Q: What does MS-B86bl give for Bi substituting for Pd in PdNiGe (P4/nmm) (1 in 8) (remark: doubtful: it includes the strain energy of another functional's geometry)?
A: The substitutional energy is 3.8 eV.